First-principles data

formula & symmetry & system & theory & remark & electron work function [eV] & measured \\
\hline
α-AuSe & C2/m, monoclinic & two-dimensional structure, 2 layers thick & PBE+D3(BJ) & - & 4.92 & - \\
ReW & - & (010) thin film, approximately 9 Å thick, {110} in cubic notation, with molybdenum replacing the outermost rhenium & DFT (PBE) & - & 4.73 & - \\
(100) Hg2Rb surface & Imma, orthorhombic & 10.6 Å thin film & DFT (PBEsol) & - & 2.81 & - \\
SnCdS3 & R3m, rhombohedral & two-dimensional structure, 1-layer & PBE+D3(BJ) & doubtful & 6.61 & - \\
WMoSi4 & Cmmm & (010) surface, 15.6 Å film & DFT (PBEsol) & - & 4.49 & - \\
PdNiSi2 & P21/m & (001) surface, 11.7 Å film & DFT (PBE) & - & 4.52 & - \\
(001) Sn2CuAu surface & Pnnm, orthorhombic & 4.3 Å thin film & DFT-LDA & - & 4.56 & - \\
SnHfS2Se2 & Pm, monoclinic & two-dimensional structure, 3 layers thick & DFT-LDA & doubtful & 6.08 & - \\
(100) D022 Al3Ti surface & - & 3.8 Å thin film & DFT (r2SCAN) & - & 4.34 & - \\
WNi & - & (110) thin film, ca. 9 Å thick, outermost tungsten exchanged for manganese & DFT (PBE) & - & 4.32 & - \\
PbMg2 & - & (110) thin film, ca. 10 Å thick, outermost lead exchanged for cadmium & DFT (r2SCAN) & - & 3.84 & - \\
TiSe & - & (100) film, about 10 Å thick & vdW-DF2 & - & 4.79 & - \\
(100) Cu4AgCo2 surface & C2/m, monoclinic & 10.5 Å thin film & DFT (PBE) & - & 4.54 & - \\
Sb & - & (0001) thin film, with a thickness of about 7 Å & DFT (r2SCAN) & doubtful & 4.32 & - \\
(010) Ni2GeSi surface & P21/m, monoclinic & 6.7 Å thin film & DFT-LDA & - & 4.97 & - \\
(110) Al4CuW surface & Cmme, orthorhombic & 6.7 Å thin film & DFT (PBEsol) & - & 4.35 & - \\
Ta4N5 & I4/m & (001) surface, 4.3 Å film & DFT (PBE) & - & 3.08 & - \\
(100) MoW2Si6 surface & C2/m, monoclinic & 5.9 Å thin film & rev-vdW-DF2 & - & 5.12 & - \\
HfSeTe & - & two-dimensional structure & DFT (PBEsol) & doubtful & 4.87 & - \\
GeBiSbTe4 & R3m, rhombohedral & two-dimensional structure, 2 layers thick & optB88-vdW & doubtful & 4.47 & - \\
NbWTe4 & Cm & sheet, 2 layers & DFT (r2SCAN) & - & 5.06 & - \\
(11-20) NbTaC2 surface & P-6m2, hexagonal & 5.6 Å thin film & DFT (r2SCAN) & - & 3.80 & - \\
(010) CdPdCa2 surface & Amm2, orthorhombic & 8.3 Å thin film & DFT (PBE) & - & 2.81 & - \\
AuCd3 & Pm-3m & (111) surface, 9.8 Å film & DFT (PBEsol) & - & 4.44 & - \\
(100) Ni2HfSi2 surface & I4/mmm, tetragonal & 5.6 Å thin film & DFT (PBEsol) & - & 4.69 & - \\
(010) β-FeB surface & Pnma, orthorhombic & 4.4 Å thin film & DFT (PBE) & - & 4.95 & FeB (Pnma): work function 3.6 eV \\
FeB-type TiSi & Pnma & (010) surface, 5.5 Å film & DFT (r2SCAN) & - & 4.13 & - \\
Co2AlBi & P21 & (001) surface, 15.0 Å film & DFT (PBE) & - & 4.03 & - \\
(110) Ru2TiTa surface & P4/mmm, tetragonal & 8.8 Å thin film & DFT (PBE) & - & 4.55 & - \\
(110) Heusler SnTiRu2 surface & Fm-3m, cubic & 8.8 Å thin film & DFT (PBEsol) & - & 4.40 & - \\
(11-20) Cu2InSb surface & P-6m2, hexagonal & 8.4 Å thin film & r2SCAN+rVV10 & - & 4.60 & - \\
(110) Ti2Zr2HfN5 surface & I4/mmm, tetragonal & 4.5 Å thin film & DFT (PBE) & - & 2.58 & - \\